First-principles data

(001) triclinic As2CuMn2O8 surface (P-1, No. 2), 18.5 Å film / optB88-vdW / net magnetic moment μ: 0.7 μB per atom
(001) tetragonal Fe4Mn surface (I4/mmm, No. 139), 7.0 Å film / PBEsol+SOC / net magnetic moment μ: 2.3 μB per atom
(101) tetragonal AlCo4Ti5 surface (P4/mmm, No. 123), 11.3 Å film / DFT (PBEsol) / net magnetic moment μ: 0.2 μB per atom
tetragonal CrNi2Rh (P4/mmm, No. 123) / WC / net magnetic moment μ: 0.4 μB per atom
FePt2Ti, slab model of the (100) surface, about 8 Å thick ({110} on the underlying tetragonal axes), with Ru for the outermost Fe / DFT-LDA / net magnetic moment μ: 0.3 μB per atom
(10-10) trigonal Co3HfZr2 surface (P-3m1, No. 164), 3.8 Å film / hybrid DFT (HSE06) (remark: doubtful) / net magnetic moment μ: 0.4 μB per atom
(10-10) hexagonal Al6FeGa2 surface (P-62m, No. 189), 18.2 Å film / DFT-LDA / net magnetic moment μ: 0.0 μB per atom
(100) tetragonal MnO4Ti surface (I-4m2, No. 119), 5.6 Å film / DFT (r2SCAN) / net magnetic moment μ: 0.5 μB per atom